WC run on tetragonal Ta4VMn5 [P4/mmm] finished: DOS near EF (about ±0.2 eV) = 0.317 states/eV per atom